Calculated properties

A Ga atom (bonded to 4 O at 1.80 to 1.88 Å) (the lower in coupling of 2 such) in amorphous In-Ga oxide (In:Ga = 1:5) (defect-free, quenched sample 7) was studied in LAK on r2SCAN geometries (remark: such values missed their lab check; a learned potential made the glass), where its quadrupole coupling C_Q of ⁷¹Ga equals -20.2 MHz.
Within LAK on r2SCAN geometries, a Ga atom (bonded to 5 O; to 4 O without the defect; 3.33 Å from the defect) at interstitial H (charge -1; as a hydroxyl; nearest metals Zn at 2.5 Å, Ga at 2.5 Å, Ga at 2.5 Å, Ga at 2.6 Å and Ga at 2.8 Å) in gallium zinc oxide (amorphous, 5 Ga per 1 Zn) (remark: such values missed their lab check; a learned potential made the glass; metals trap two of the electrons; includes a lasting rearrangement of the glass) is found to have a quadrupole coupling C_Q of ⁷¹Ga of 8.6 MHz.
Within r2SCAN, a Ga atom (bonded to 4 O; 3.25 Å from the defect) at an O vacancy holding one H (charge -1; as H on metal; the missing O was bonded to 1 In and 2 Ga; nearest metals In at 1.7 Å, Ga at 1.9 Å, Ga at 1.9 Å, Ga at 3.2 Å and Ga at 3.6 Å) in non-crystalline In–Ga–Zn oxide with [In]:[Ga]:[Zn] = 1:4:1 (remark: such values missed their lab check; a learned potential made the glass; metals trap two of the electrons, and in HSE06 such forms are almost never as stable as charge +1) is found to have a quadrupole coupling C_Q of ⁷¹Ga of 11.8 MHz and a field-gradient asymmetry η of 0.73.